amorphous multicomponent oxide with In, Ga and Zn cations in a mole ratio of 1:3:6, Zn atom (bonded to 4 O; 1.97 Å from the defect) at an O vacancy (charge +2; the missing O was bonded to 2 Ga and 1 Zn; nearest metals Ga at 1.8 Å, Zn at 2.0 Å, Ga at 2.7 Å, Zn at 3.0 Å and Zn at 3.5 Å) by r2SCAN (remark: not checked against measurements; a learned potential made the glass; includes a lasting rearrangement of the glass; without the cell's charged background, about 0.2 eV higher per unit of positive charge; with the core hole its sign may differ) → initial-state Zn 1s binding-energy shift (relative to its element's mean in the defect-free film) 0.31 eV, initial-state Zn 1s binding-energy shift (relative to the same atom without the defect) 0.29 eV